Calculated properties

1. α-AlF3(01-12), six-coordinated site, reaction Al* + 3 F* + 3 H(Me2amd)(g) → Al vacancy + Al(Me2amd)3(g) + 3 HF(g) (Me2amd = N,N'-dimethylacetamidinate) at a top Al atom (originally bonded to 6 F), periodic surface cell, 1.92 nm² in area: HSE06-D3(BJ)//r2SCAN+rVV10 (remark: r2SCAN+rVV10 missed its lab check on which materials etch) overall ΔE per removed atom 6.03 eV
2. initially bare monoclinic HfO2(-111), then modified (added HCl: 3.1 per nm²), recoil ejection of HfCl from the surface, kick along the outward normal to the group HfCl as a whole, which has 5 Hf-O bonds to the surface and whose Hf lies 2.47 Å below the highest atom, 1.31 nm² cell at 0 K: r2SCAN (remark: not checked against measurements) unrelaxed removal energy of neutral HfCl (all atoms fixed) 20.14 eV
3. otherwise bare GaN(10-10) surface with one In in the nearest same-type top site not bonded to the site, reaction CH3* + H* → CH4(g) (recombinative desorption) at two bonded surface atoms (Ga-CH3 and N-H), slab model with a 1.32 nm² lateral cell: transition-state theory on HSE06-D3(BJ)//r2SCAN+rVV10 (remark: r2SCAN+rVV10 missed its lab check on barriers) log k (base 10, s⁻¹), 700 °C 1.1, log k (base 10, s⁻¹), 900 °C 3.2, log k (base 10, s⁻¹), 1100 °C 4.6
4. interstitial H in amorphous In-Al oxide (In:Al = 2:1), mean over sites: HSE06 (relaxed in HSE06) (remark: a learned potential made the glass; not checked against measurements; the RPA puts such levels lower in energy; some of its traps are shallow in r2SCAN, and may ionise in a larger cell) (1+/1-) charge transition level below the CBM -0.47 eV, +1/-1 defect level depth below the conduction band edge (positive = below E_C), after any hop to a lower-energy site in each charge state -0.47 eV
5. 3C polytype of SiC (F-43m) in which selenium substitutes for 1.56% of the carbon atoms (7.6×10²⁰ dopants per cm³), regularly spaced neutral dopants, constrained to the pristine r2SCAN cell, no SO coupling: LAK on r2SCAN geometries (remark: the same calculation in HSE06 missed its lab check) optical effective mass for the same electron doping modeled by a rigid Fermi-level shift in the undoped host 0.379 m_e, unscreened plasma frequency ħω_p (rigid-band model of the undoped host, same electron density) 2.34 eV
6. the reaction MoF5* + SiI3* → MoF4* + SiFI3* on Mo/Si-terminated tetragonal MoSi2(110): harmonic transition-state theory on rev-vdW-DF2 (remark: this method missed its lab check on barriers; only an estimate, as no saddle converged; further bonds break past the saddle) log₁₀(k_1/s⁻¹), forward step, per site with θ = 1 for each adsorbed reactant, T = 200 °C 4.6, log₁₀(k_1/s⁻¹), forward step, per site with θ = 1 for each adsorbed reactant, T = 300 °C 6.1, log₁₀(k_1/s⁻¹), forward step, per site with θ = 1 for each adsorbed reactant, T = 400 °C 7.2, log10 k_b (s⁻¹ per site, unit coverages) at 300 °C -1.8
7. amorphous SiO2 surface carrying 4.1 × 10¹⁴ OH/cm², band of the Mo-Cl stretch of Cl bonded to Mo (one mode per cell) at the reacting site before the step O-H* + (O)2MoCl3* → (O)3MoCl2* + HCl (earlier: MoCl5 binds at O-H and loses Cl as HCl, then the grafted group loses Cl as HCl to another O-H), computational cell 1.5 nm² in area: rev-vdW-DF2 (remark: one small patch, and a learned potential made the glass) mean internuclear distance r of the bonds taking part in the stretch 2.253 Å
8. alpha-Al2O3 (space group R-3c), Te on O's site, net spin 1 μB at charge +3 and 0 μB at charge +2, in a metastable form at charge +2: HSE06 (remark: one charge is never the lowest (negative U); such energies were too low in their lab check) vertical emission energy for radiative capture of an electron by the defect in charge state +3 3.01 eV, E_opt (vertical), electron photoionization to the conduction band from charge +2 6.02 eV, vertical luminescence energy for valence-band hole capture, initial defect charge +2 2.09 eV, vertical optical ionization energy, hole to the valence band, initial charge state +3 5.11 eV
9. amorphous In-Ga oxide (In:Ga = 1:5), O atom (bonded to 1 In and 2 Ga; to 1 In and 3 Ga without the defect; 3.50 Å from the defect) at interstitial H (charge -1; as a hydroxyl; nearest metals Ga at 2.4 Å, Ga at 2.6 Å, Ga at 2.7 Å, Ga at 2.7 Å and Ga at 2.8 Å): LAK on r2SCAN geometries (remark: such values missed their lab check; a learned potential made the glass; metals trap two of the electrons, and in HSE06 such forms are almost never as stable as charge +1) nuclear quadrupole coupling constant C_Q of ¹⁷O 5.45 MHz
10. amorphous oxide with a metal composition of In:Ga:Zn = 5:1:6, O atom (bonded to 2 In and 2 Zn; 2.63 Å from the defect) at interstitial H (charge -1; as H on metal; nearest metals Zn at 1.7 Å, In at 1.9 Å, Zn at 2.2 Å, Zn at 3.3 Å and Zn at 3.3 Å): r2SCAN (remark: not checked against measurements; a learned potential made the glass; usually not the lowest form at this charge; without the cell's charged background, about 0.2 eV higher per unit of positive charge; with the core hole its sign may differ) O 1s XPS binding energy shift (initial-state approximation) referenced to the mean of all O sites in the defect-free film -0.42 eV, O 1s binding energy shift in the initial-state approximation, relative to the same atom without the defect -0.69 eV
11. the reaction Co(CO)3(NO)* → Co(CO)3* + NO* on Co/Si-terminated CoSi(100) precovered with 3.4 CO per nm², 1.17 nm² cell: harmonic transition-state theory on r2SCAN+rVV10//rev-vdW-DF2 (remark: the same calculation in rev-vdW-DF2 missed its lab check on clean surfaces' barriers; an adsorbed state may be short-lived; it may split as it lands; the barrier may be too high, as the path starts above the reactants' lowest state; the slab's lower magnetic state isn't used; may be too fast, as any rise to the separated fragments isn't counted) log10 of the forward rate constant in s⁻¹ at 200 °C 6.4, log10 of the forward rate constant in s⁻¹ at 300 °C 7.5, log10 of the forward rate constant in s⁻¹ at 400 °C 8.3
12. orthorhombic Hf0.5Zr0.5O2(100)/amorphous SiO2 stack, Si atom (bonded to 3 O at 1.60 to 1.63 Å and 1 Si at 2.38 Å; 1.4 Å from the defect's centre; 4.9 Å into the amorphous SiO2 from the interface) at an O vacancy (charge 0; 5.7 Å into the amorphous SiO2 from the interface) in a stack: r2SCAN ΔSCF on HSE06 geometries (remark: atoms' shifts narrowly missed their lab check; one small model of the interface; the alloy is an ordered stand-in; the frozen core made Si's shifts 12% too large in test molecules) Si 2p binding energy shift relative to the average inside the defect-free amorphous SiO2 -1.03 eV
13. reaction Sc(CH3NCH2)(N(CH3)2)2* → Sc(N(CH3)2)2* + CH3NCH2* on Sc/Si-terminated ScSi(010) (axes c < a < b): harmonic transition-state theory on RPBE//rev-vdW-DF2 (remark: further bonds break past the saddle) log10 of the forward rate constant in s⁻¹ at 200 °C -2.3, log10 of the forward rate constant in s⁻¹ at 300 °C 0.6, log10 of the forward rate constant in s⁻¹ at 400 °C 2.6, log10 k_b (s⁻¹ per site, unit coverages) at 300 °C 11.5
14. AlN, magnesium substitutional on aluminum neighboring a gallium substitutional on aluminum, charge 0, spin 1/2, about Cs symmetry, nucleus: Al with 4 N at 1.87 to 1.90 Å, 1.9 Å from the atom with the most spin, mean of 2 alike: r2SCAN on HSE06 geometries quadrupole coupling constant C_Q(²⁷Al) 4.85 MHz, N↑ − N↓ in the atom's Voronoi cell -0.004 electrons
15. short-circuited Zr(0001)/wurtzite Zn0.67Mg0.33O(0001)/Zr(0001) capacitor, 8 cation planes thick, ordered alloy with zigzag chains of the minority cation, hcp Zr strained to the film, single domain, planes numbered from the interface P points away from: r2SCAN+rVV10 (remark: not checked against measurements; an interface reacted) cation–anion polar displacement along the film normal in cation plane 1 2.74 Å, cation–anion polar displacement along the film normal in cation plane 2 0.64 Å, cation–anion polar displacement along the film normal in cation plane 3 0.64 Å, cation–anion polar displacement along the film normal in cation plane 4 0.63 Å, cation–anion polar displacement along the film normal in cation plane 5 0.63 Å, cation–anion polar displacement along the film normal in cation plane 6 0.62 Å
16. anatase TiO2 (space group No. 141), titanium vacancy, N↑ − N↓ equivalent to 1 μB at q = -1 and 0 μB at q = -2, higher-lying local minimum at q = -2: r2SCAN (remark: one charge is never the lowest (negative U); the host also self-traps holes; such barriers missed their lab check, and real ones can be far lower) Marcus barrier height for hole trapping at the defect with charge -2 0.01 eV
17. an O vacancy holding one H in amorphous In-Nb oxide (In:Nb = 5:1): DD-PBE0 (remark: a learned potential made the glass; not checked against measurements) σ(ΔE) over sites per H for vacancy filling from H2(g), q_empty = 0, q_filled = +1, E_F = E_CBM 0.38 eV, σ(ΔE) over sites per H for vacancy filling from H2(g), q_empty = +2, q_filled = +1, E_F = E_CBM 0.22 eV
18. gas-phase ligand-exchange reaction WH3Br2 + BH3 → WH4Br + BH2Br: collision-limit rate theory on CCSD(T)//ωB97X-D3(BJ) (remark: not checked against measurements; no saddle was found, and the real rate may be far lower; one step's saddle wasn't found in DFT; the pair may be trapped as a complex; strong spin-orbit coupling is left out) upper limit to log₁₀ k at 100 °C (high-pressure limit, k in cm³ molecule⁻¹ s⁻¹) -18.9, upper limit to log₁₀ k at 200 °C (high-pressure limit, k in cm³ molecule⁻¹ s⁻¹) -16.6, upper limit to log₁₀ k at 300 °C (high-pressure limit, k in cm³ molecule⁻¹ s⁻¹) -15.1, upper limit to log₁₀ k at 400 °C (high-pressure limit, k in cm³ molecule⁻¹ s⁻¹) -14.0
19. amorphous oxide with a metal composition of In:Ga:Zn = 3:2:1, O atom (bonded to 1 In and 2 Ga; 3.44 Å from the defect) at an O vacancy with two H 2.1 and 4.1 Å away (charge +2; as one H on metal and a hydroxyl; the missing O was bonded to 1 In and 2 Ga; the metals nearest to the vacant site are Ga at 2.4 Å, In at 2.5 Å, Ga at 2.6 Å, In at 3.2 Å and In at 3.3 Å): LAK on r2SCAN geometries (remark: such values missed their lab check; a learned potential made the glass) nuclear quadrupole coupling constant C_Q of ¹⁷O 3.92 MHz
20. MgO, hydrogen interstitial neighboring a nitrogen substitutional on oxygen, charge +1, Cs but nearly C3v symmetry, local vibrational mode: the 3rd highest of 3, a bend or wag of H across its bond to N: RPBE at r2SCAN's lattice harmonic frequency 1037 cm⁻¹
21. amorphous oxide of In and Zn in the atomic ratio 5:1, Zn atom (bonded to 4 O at 1.90 to 2.07 Å), defect-free quenched configuration #3: r2SCAN with semicore states (remark: such values missed their lab check; a learned potential made the glass; the sign means little, as η is near 1) ⁶⁷Zn quadrupole coupling C_Q (eQV_zz/h) 18.2 MHz
22. Ir (space group Fm-3m), Mn-C pair (Mn on Ir's site and interstitial C), 108-site supercell, 2.05 Å apart, sharing 4 host neighbours, C beside 5 Ir: r2SCAN (remark: the functionals find different magnetic states) magnetic moment on the Mn atom 3.45 μB, magnetic moment on the C atom 0.04 μB
23. surface dissociation step CH3C(CH2)NH* + * → CH2C(CH2)NH* + H* on Hf/N-terminated HfN(100): RPBE//rev-vdW-DF2 (remark: not checked against measurements) Δ_rE for separately adsorbed species 0.00 eV
24. uncovered (110) face of molybdenum, band of the bend of CH bonded to two C and Mo (the lower in wavenumber of 2 such; one mode per cell) at the reacting site before the step C5H5* + H* → CpH (earlier: CpH dissociates at a bond to H), computational cell 1.1 nm² in area: PBEsol (remark: not checked against measurements) infrared intensity per cell for polarization perpendicular to the surface 7.1 km/mol